Calculated properties

rhombohedral C6Ca (space group R-3m) / r2SCAN / rms displacement along one axis at 0 K (Ca): 0.058 Å / rms displacement along one axis at 0 K (C): 0.050 Å
orthorhombic Pd2Ta (space group Immm), at a temperature of 300 K / r2SCAN / frequency below which heat is carried (50%): 90 cm-1 / frequency below which heat is carried (90%): 148 cm-1
hexagonal BaTl2 (space group P63/mmc) / r2SCAN + spin-orbit coupling (remark: The undoped crystal's own electrons and holes change the coefficient by 10 μV/K or more up to 10²⁰ per cm³ at 300 K, up to 10²⁰ at 600 K and up to 10²¹ at 900 K, and the second set's often at heavier doping and lower temperature too. Those values, of which some even have their sign reversed, hang on the overlap, and on giving electrons and holes the same relaxation time. r2SCAN can close a real gap. HSE06 gives these bands no gap) / undoped Seebeck coefficient with scattering by density of states (300 K): 22 μV/K / undoped Seebeck coefficient with scattering by density of states (600 K): 24 μV/K / undoped Seebeck coefficient with scattering by density of states (900 K): 20 μV/K
monoclinic CuGaSTe (space group Cc) / r2SCAN (remark: signs depend on the cell's orientation) / Pockels coefficient (r23): -4.01 pm/V / Pockels coefficient (r42): -3.97 pm/V / Pockels coefficient (r51): 3.79 pm/V / Pockels coefficient (r13): 3.72 pm/V / Pockels coefficient (r53): 2.34 pm/V / Pockels coefficient (r31): 1.34 pm/V